PBE0-D3(BJ)//ωB97X-D3(BJ) predicts that the gas-phase ion-pair formation e⁻ + Al(OMe)2 → Al(OMe)⁺ + OCH3⁻ + e⁻ (remark: not checked against measurements) has a minimum energy thermochemically required for the reaction at 0 K of 9.93 eV.

PBEsol predicts that PdHg intermetallic [#198] (r²SCAN geometry) has a mean Fermi velocity v<sub>F</sub> of 6.50 ×10⁵ m/s.

LAK on r2SCAN geometries predicts that an O atom (bonded to 3 In and 1 Ga; 3.33 Å from the defect) at an O vacancy (charge 0; the missing O was bonded to 2 In and 2 Zn; nearest metals In at 1.7 Å, In at 2.2 Å, Zn at 2.2 Å, Zn at 2.6 Å and In at 3.4 Å) in amorphous In-Ga-Zn-O (In:Ga:Zn = 4:2:3) (remark: such values missed their lab check; a learned potential made the glass) has a ¹⁷O quadrupolar coupling constant C_Q of 2.23 MHz.

HSE06+rVV10 on r2SCAN+rVV10 geometries gives single Li atom on freestanding GaSe monolayer with one Se vacancy in the top Se layer (relaxed adsorption geometry, approach from above, periodic sheet of 63 atoms) a highest occupied level relative to vacuum on the atom side of -4.73 eV and a lowest unoccupied level relative to vacuum on the atom side of -3.91 eV.

r2SCAN+rVV10 predicts that one Ag atom on free-standing pristine monolayer 1H-MoSe2 (remark: this method missed its lab check) has an E<sub>b</sub> at the lowest-energy site, relative to the free atom (positive = bound) of 0.84 eV, a transition-state energy for penetration relative to the free atom of 3.19 eV, an energy of the Ag atom at its global minimum site, bulk Ag as reference of 2.32 eV and an energy change on moving one Ag atom from the bulk to the transition state for crossing the sheet of 6.35 eV.

HSE06 predicts that the potassium phosphide K<sub>4</sub>P<sub>3</sub> [#63] (relaxed using the r2SCAN functional, a the shortest axis and c the longest) (remark: without dispersion, so weakly bound layers or chains may lie too far apart) has an areal ballistic conductance for transport normal to the (111) plane of 0.161 ×10¹⁵ S/m².

r²SCAN predicts that the recoil ejection of Al from the surface of clean Al(110) surface (kick along the outward normal to the Al atom, which has 7 Al-Al bonds to the surface and is outermost, 0.90 nm² cell at 0 K) (remark: this method missed its lab check on differences between elements' cohesive energies) has a ΔE for removal of neutral Al to infinity (all atoms frozen) of 3.84 eV.

RPBE//rev-vdW-DF2 gives loss of one H atom from adsorbed HCHO to the surface, forming HCO* and H*, on Al-terminated Al<sub>3</sub>Ti(110) a forward activation barrier from the adsorbed reactant of 0.90 eV and a transition-state energy relative to the gas-phase reactant of 0.08 eV.

r2SCAN+rVV10//rev-vdW-DF2 predicts that dissociation of adsorbed CH<sub>2</sub>NH into adsorbed CH<sub>2</sub>N and an adsorbed H atom on Si-terminated IrSi(011) (axes b < a < c) (remark: not checked against measurements) has a surface reaction energy ΔE, each adsorbate in its own cell of 0.43 eV.

HISS predicts that an O(Al)2 dangling-bond defect near the a-Al<sub>2</sub>O<sub>3</sub>/ML-MoS<sub>2</sub> interface (within non-crystalline Al<sub>2</sub>O<sub>3</sub>, 2.0 Å from interface no. 2) (remark: one site in one model; shallow levels aren't counted; the defect moves or rebonds away from this site) has an energetically favoured charge state with the Fermi level at the valence-band maximum of single-layer MoS<sub>2</sub> of 1 e and a most stable charge state for E<sub>F</sub> at the CBM of single-layer MoS<sub>2</sub> of -1 e.

r²SCAN gives the N<sub>i</sub>–H<sub>i</sub> center in gallium nitride GaN (charge 0, C1 symmetry, atom: the defect's N, with 1 N and 2 Ga as neighbours) an on-site IFC along the stiffest principal axis (rest of the lattice fixed) of 38.7 eV/Å², an on-site IFC (intermediate axis, other atoms fixed) of 32.1 eV/Å² and a smallest eigenvalue of the on-site force-constant matrix with all other atoms held fixed of 5.87 eV/Å².

PBE0-D3(BJ)//ωB97X-D3(BJ) gives gaseous nPrCOOH (name: butyric acid) a vertical ionization potential of 10.36 eV.

transition-state theory on r2SCAN+rVV10 predicts that the reaction O-[C6H12BO2]* + MoO2Cl2 → O-MoOCl2(O[C6H12BO2])* at a full inhibitor layer of pinacolborane (bound by HBpin + H* → BC6H12O2* + H2; 2.8 per nm²), less one molecule per cell, on amorphous SiO<sub>2</sub> surface bearing 4.1 OH groups per nm² (at a gas pressure of 10 Pa, in a 1.45 nm² simulation cell) (remark: not checked against measurements; one patch of a glass that a learned potential made; the product can fall back, so it assumes a further step that takes 1 s; the slab has a lower form; with estimated vibrations) has a log10 of the site-normalized net reaction rate in s⁻¹ at 250 °C, with competing channels neglected of -12.1, a log10 of the site-normalized net reaction rate in s⁻¹ at 400 °C, with competing channels neglected of -12.5 and a log10 of the site-normalized net reaction rate in s⁻¹ at 550 °C, with competing channels neglected of -12.8.

scalar-relativistic r2SCAN gives a two-atom system of uncharged Ne and Zn in free space (lowest electronic state found, unrestricted calculation) a net number of unpaired electrons at 0.15 Å of 2, a net number of unpaired electrons at 0.2 Å of 2, a net number of unpaired electrons at 0.25 Å of 2, a net number of unpaired electrons at 0.3 Å of 0.00, a net number of unpaired electrons at 0.35 Å of 0.00 and a net number of unpaired electrons at 0.4 Å of 0.00.

HSE06 on r2SCAN geometries gives a Zn atom (bonded to 4 O at 1.88 to 2.00 Å) in amorphous In-Ga-Zn-O (In:Ga:Zn = 1:1:2) (quenched, defect-free, sample ID 3) (remark: such values missed their lab check; a learned potential made the glass) a C_Q(⁶⁷Zn) of -21.5 MHz.

HSE06 on r2SCAN geometries predicts that a Zn atom (neighbours O at 1.96, 1.99, 2.03, 2.11 and 2.20 Å; H at 2.16 Å; nearest metal In at 2.94 Å; 2.16 Å from the defect) at interstitial H (charge 0; as H on metal; nearest metals Zn at 2.2 Å, In at 2.5 Å, In at 2.6 Å, In at 2.9 Å and Zn at 3.0 Å) in amorphous oxide of In and Zn in the atomic ratio 1:2 (remark: a learned potential made the glass; the structure isn't a minimum in HSE06; this form is never the stable one in HSE06) has a s-projected atomic spin population (PAW sphere) of -0.005 electrons, a p component of the local spin magnetization in the PAW sphere of -0.003 electrons and an on-site d spin population (PAW sphere) of 0.016 electrons.

ωB97M-V/SMD//B3LYP-D4 gives the bond-cleaving attack of HF, accompanied by AcOH, on the Si–N bond of the Si3N4 cluster model SiF<sub>3</sub>-N(SiH<sub>3</sub>)<sub>2</sub> in water (3 additional explicit water molecules, 1 M preassociated etchant, alternative associative pathway, not the lowest path found) (remark: this method missed its lab check; ωB97M-V's Si-N barriers are far below those from measured etch rates) a Gibbs free energy of activation ΔG‡ at 25 °C for the greatest climb from the reactants or any previously reached minimum of 36.1 kJ/mol.

r²SCAN predicts that the Σ31 (7-32)[11-2] symmetric tilt grain boundary in rock-salt TiN has a shortest N-N contact of 2.48 Å, a closest N-Ti approach of 1.93 Å and a shortest Ti-Ti contact of 2.60 Å.

r2SCAN+rVV10 gives the reaction [C5H9O2]* + MoO2Cl2 → Cl* + [C5H9O2]MoO2Cl* at a full inhibitor layer of pivalic acid (bound by tBuCOOH + OH* → C5H9O2* + H2O; 3.6 per nm²) on amorphous Al<sub>2</sub>O<sub>3</sub> surface bearing 7.2 OH groups per nm² (1.11 nm² of surface per supercell) (remark: an unconfirmed saddle; one patch of a glass that a learned potential made; the slab has a lower form) a Bader partial charge on the reacting Al atom in the transition-state structure of 2.58 e, a Bader partial charge on the reacting O atom in the transition-state structure of -1.38 e, a Bader partial charge on the reacting Mo atom in the transition-state structure of 2.46 e and a Bader partial charge on the reacting Cl atom in the transition-state structure of -0.46 e.

PBE0-D3(BJ)//ωB97X-D3(BJ) predicts that the GeH<sub>2</sub>(SH)⁺ + H + 2e⁻ channel in electron ionization of gaseous GeH<sub>3</sub>(SH) (remark: not checked against measurements) has a minimum energy thermochemically required for the reaction at 0 K of 10.68 eV.

harmonic transition-state theory on rev-vdW-DF2 gives the surface reaction CN(a) → C(a) + N(a) on the Ir(211) facet (remark: this method missed its lab check on barriers) a log₁₀ of the forward rate constant k<sub>f</sub> (s⁻¹) at 200 °C of 0.7, a log₁₀ of the forward rate constant k<sub>f</sub> (s⁻¹) at 300 °C of 2.8, a log₁₀ of the forward rate constant k<sub>f</sub> (s⁻¹) at 400 °C of 4.4 and a log10 k<sub>b</sub> (s⁻¹ per site, unit coverages) at 300 °C of 1.8.

HSE06-D3(BJ)//r2SCAN+rVV10 with a ωB97M-V cluster correction predicts that the reaction GeH4 → GeH3* + H* (opening one of the surface's Si-Ge bonds) on H-terminated Si<sub>0.5</sub>Ge<sub>0.5</sub>(100)-(2×1) (one H per dimer atom) (1.22 nm² of surface per supercell) (remark: r2SCAN+rVV10 missed its lab check on barriers; one random arrangement of the alloy) has an E<sub>TS</sub> − E(separated reactants) of 1.89 eV.

RPBE//rev-vdW-DF2 predicts that the reaction CH3CH* → CH2CH* + H* on Si-terminated ZrSi2(021) (axes c < a < b) has a forward activation barrier from the adsorbed reactant of 0.66 eV.

ωB97X-D3(BJ) predicts that the gas-phase oxidative addition Pt(PF3)3 + H2O → PtH(OH)(PF3)3 (remark: a species has a lower, rearranged form) has an O···H distance for the cleaved bond in the product of 3.66 Å, a Mayer bond order (MBO) of the cleaved O–H bond in the product of 0.10, a Pt-O distance in the product (new bond) of 2.09 Å, a Mayer bond order between the newly bonded Pt and O atoms in the product of 0.60, a Pt-H distance in the product (new bond) of 1.58 Å and a Mayer bond order between the newly bonded Pt and H atoms in the product of 0.81.